| crystal | space group | case | theory | remark | result |
|---|---|---|---|---|---|
| In migration in bulk fcc Cu | - | - | DFT (r2SCAN) | this method missed its lab check | total activation energy for diffusion 1.69 eV |
| a-SiO2 terminated by OH at an areal density of 4.1 nm⁻² | - | band of the Si-O stretch of O bonded to Hf and Si (mixed with the antisymmetric Hf-O stretch of O bonded to Hf and Si; Si-O stretch of OH bonded to Si; the lower in wavenumber of 2 such; one mode per cell) at the reacting site after the step O-H* + O-HfCl3* → (O)2HfCl2* + HCl (earlier: HfCl4 binds at O-H and loses Cl as HCl), in-plane cell area of 1.5 nm² | r2SCAN+rVV10 | one small patch, and a learned potential made the glass; the product may have lower forms | mean internuclear distance r of the bonds taking part in the stretch 1.616 angstrom; k∥ (Cartesian, interatomic, along the bond) 24.8 eV/Å²; relative contribution of the named vibration to the band 39 % |
| F-43m InAs host with silicon incorporated at 1.56% of the indium lattice positions (2.8×10²⁰ cm⁻³) | - | periodically repeated neutral impurity, at the pure host's r2SCAN+rVV10 lattice constants, SOC not included | TASK on r2SCAN geometries | the same calculation in HSE06 missed its lab check; the Fermi level is uncertain; the sampled k-points may miss some valleys | EF − E_VBM 1.737 eV; increase in the optical gap ΔEg,opt 1.181 eV |
| the reaction CH3NH2* → CH3* + NH2* on Co/Si-terminated CoSi2(110) | - | - | r2SCAN+rVV10//rev-vdW-DF2 | not checked against measurements | surface reaction energy ΔE, each adsorbate in its own cell -0.86 eV |
| MgO | Fm-3m | recoiling Mg atom, bonded to 6 O, 184-atom cell at 0 K, kicked about 3° off [100], 3° from pointing at a bonded neighbour, on a line that passes 0.1 Å from the O atom 2.1 Å ahead | r2SCAN molecular dynamics | this method missed its lab check in oxides | TDE for any surviving defect 112.0 eV; threshold displacement energy for Frenkel pair formation (not necessarily involving the struck atom) 112.0 eV |
| Ba-alloyed SrZrO3 perovskite with 2 Ba on the Sr sublattice per 8 formula units | - | single SQS cell, stress σ = 0, SG P21/m, pseudocubic setting with a ≤ b ≤ c | DFT (LDA) | the same calculation in r2SCAN+rVV10 missed its lab check | a-axis soft-mode frequency 117 1/cm; ω_soft (E ∥ b) 131 1/cm; soft TO mode frequency for E ∥ c 151 1/cm; soft-mode fraction of the ionic dielectric constant along a 0.19; Δε_soft/ε_ion along b 0.14; Δε_soft/ε_ion along c 0.15 |
| clean, flat Si-terminated C40-VSi2(10-11) surface | - | termination whose top layer sits 0.52 Å above the next (Si/V) layer, primitive surface unit cell | PBEsol + Boltzmann transport | the same calculation in r2SCAN missed its lab check on pure metals | diffusivity of surface scattering, 1 - p (0 if perfectly specular) 0.564; resistivity increase due to surface scattering times film thickness, per surface, for thick films, averaged over the direction of current flow 18.86 μΩ cm nm; Δρ·d per surface, thick-film limit, I ∥ [1-210] 17.35 μΩ cm nm; Δρ·d per surface, thick-film limit, I ∥ [10-1-2] 20.38 μΩ cm nm; pre-relaxation diffuseness 1 - p of electron scattering (0 if perfectly specular) 0.551; Δρ·d per surface, thick-film limit, p = 0 33.45 μΩ cm nm |
| one additional H atom incorporated in an amorphous Ti37Al27C36 matrix | - | one simulated sample, most stable site, local environment of Ti at 1.83, 1.94 and 1.99 Å, neglecting zero-point motion | DFT (r2SCAN) | not checked against measurements; a learned potential made the glass | incorporation energy per atom at the most stable site (H2 gas reference) -0.62 eV |
| amorphous HfO2 | - | reaction Hf-O + HF → Hf-F + H-O of one molecule with one Hf-O bond, at one 2.17 Å bond picked as typical, with the attacked Hf bonded to 7 O, and the leaving O to 4 Hf at angles of 101°, 106° and 130° to the bond | r2SCAN+rVV10 | this method missed its lab check on reaction energies; a learned potential made the glass; other bonds change too; the search is unsure in glasses with a metal; the molecule splits at another bond first; the attacked bond doesn't fully break | product-state energy with the free molecule plus empty glass as the zero of energy (negative = more stable) -0.06 eV |
| gas-phase dissociative ionization e⁻ + CH2tBu → Me2C=CH2 + CH3⁺ + 2 e⁻ | - | parent molecule: neopentyl radical | PBE0-D3(BJ)//ωB97X-D3(BJ) | not checked against measurements | thermochemical reaction threshold ΔE(0 K) 10.92 eV |
| the gas-phase dissociative electron attachment e⁻ + B(vinyl) → B + C2H3⁻ | - | - | CCSD(T)//ωB97X-D3(BJ) | not checked against measurements | thermochemical reaction threshold ΔE(0 K) 3.55 eV |
| rhombohedral indium gallium zinc oxide (ZnInGaO4) | R3m | V_O, ordered model, O site with 3 Ga and 1 Zn nearest neighbors, neutral defect density 1e20 cm⁻³ | PBEsol (partly with r2SCAN force constants) + T-matrix and Boltzmann transport | the same calculation in r2SCAN missed its lab check; the real, disordered material conducts heat much less well; a lower structure may have been missed; this charge state may not be the stable one | κL (⊥ c, 300 K) 21.1 W/(m·K); c-axis lattice thermal conductivity κL at room temperature 17.1 W/(m·K) |
| gas-phase reaction NH2Cl → NHCl + H | - | - | CCSD(T)//PBE0-D3(BJ) | not checked against measurements | DH_298 (bond dissociation enthalpy) 383.0 kJ/mol |
| amorphous indium gallium zinc oxide with an atomic ratio of In:Ga:Zn = 1:3:2 | - | O atom (bonded to 2 Ga and 1 Zn; 3.09 Å from the defect) at an O vacancy (charge 0; the missing O was bonded to 3 Ga; nearest metals Ga at 1.4 Å, Ga at 1.6 Å, Ga at 3.3 Å, Zn at 3.3 Å and Zn at 3.3 Å) | DFT (r2SCAN) | such values missed their lab check; a learned potential made the glass | electric quadrupole coupling constant C_Q of the O-17 nucleus 4.55 MHz; asymmetry parameter of the nuclear quadrupole interaction 0.53 |
| dissociative electron attachment to gas-phase GeH3(SH) yielding H⁻ and GeH2(SH) | - | - | PBE0-D3(BJ)//ωB97X-D3(BJ) | not checked against measurements | thermochemical reaction threshold ΔE(0 K) 2.71 eV |
| H-terminated Si(100)-(2×1) (one H per dimer atom) | - | band of the symmetric C-H stretch of CH3 bonded to C (one mode per cell) at the reacting site after the step Si-H* + Hf(NEtMe)4 → Si-NEtMe* + HfH(NEtMe)3, in-plane cell area of 1.2 nm² | DFT (PBEsol) | the product may have lower forms | harmonic frequency 2949 1/cm |
| the reaction NH* → H* + N* on Si-terminated IrSi(011) (axes b < a < c) | - | - | rev-vdW-DF2 | - | N-H bond length in the transition state (breaking bond) 1.63 angstrom; imaginary frequency of the transition state (magnitude, rigid slab) 1022 1/cm; net Bader charge on the adsorbate in the activated complex -1.17 e; E_ZPE(TS) − E_ZPE(IS) -0.16 eV |
| tetragonal (P42/nmc) ZrO2 with Si on 6.25% of the cation sites | - | clamped to the polar phase's (111) plane at +1% biaxial strain, in its own lowest orientation, one quasi-random Zr30Si2O64 cell | DFT (LDA) | the same calculation in r2SCAN+rVV10 missed its lab check; the polar phase is strongly distorted; the tetragonal cell is distorted, and is tetragonal only on average | relative energy with respect to the ferroelectric Pca2_1 film -39.5 meV per formula unit |
| L21 Cu2ScAl | - | - | DFT (r2SCAN) | not checked against measurements | Sc s contribution to the projected density of states at the Fermi level 1 %; percentage Sc d character of the projected density of states at the Fermi level 47 %; Al s contribution to the projected density of states at the Fermi level 1 %; Al p-orbital share of the PDOS at EF 23 %; Cu s contribution to the projected density of states at the Fermi level 5 %; Cu p-orbital share of the PDOS at EF 7 % |
| isolated neutral Mg–Mg diatomic system | - | lowest electronic state identified | scalar-relativistic r2SCAN | - | relative energy E_rel of the second-lowest vs. the lowest electronic configuration found at 1.2 Å 0.09 eV; relative energy E_rel of the second-lowest vs. the lowest electronic configuration found at 1.3 Å 0.02 eV; relative energy E_rel of the second-lowest vs. the lowest electronic configuration found at 1.4 Å 0.07 eV; relative energy E_rel of the second-lowest vs. the lowest electronic configuration found at 1.5 Å 0.19 eV; relative energy E_rel of the second-lowest vs. the lowest electronic configuration found at 1.6 Å 0.34 eV; relative energy E_rel of the second-lowest vs. the lowest electronic configuration found at 1.8 Å 0.59 eV |
| electron-impact ion-pair formation from gas-phase PCl2(NCO) giving PCl(NCO)⁺ and Cl⁻ | - | - | B2GP-PLYP-D3(BJ)//ωB97X-D3(BJ) | not checked against measurements | thermochemical reaction threshold ΔE(0 K) 7.87 eV |
| SiH3F adsorption on Si-terminated MnP-type RhSi(011), axes ordered b < a < c | - | - | optB88-vdW//rev-vdW-DF2 | the same calculation in rev-vdW-DF2 missed its lab check; some starts fell apart, so it may be short-lived | adsorption energy, with more negative values meaning stronger binding -0.58 eV; formation energy relative to HF(g), SiH4(g) and H2(g) -1.74 eV |
| clean TiN(100) surface | - | reaction [C5H4N]* + Mo(PhEt)2 → [C5H4N]Mo(PhEt)* + PhEt (Mo(PhEt)2 = bis(ethylbenzene)molybdenum) at a full inhibitor layer of pyridine (bound by pyridine → C5H4N* + ½ H2; 4.5 per nm²), less one molecule per cell,, A = 1.78 nm² per cell | r2SCAN+rVV10 | not checked against measurements; from a constrained structure, not a true saddle | energy barrier with respect to the adsorbed state 2.61 eV |
| β-Si3N4 | P63/m | P on Si's site next to interstitial H, charge 0, Cs symmetry | HSE06 at r2SCAN's lattice | - | hydrogen–nitrogen bond distance in the defect center 1.004 angstrom; H···A distance (A = nearest acceptor faced by the defect H, here N) 2.255 angstrom |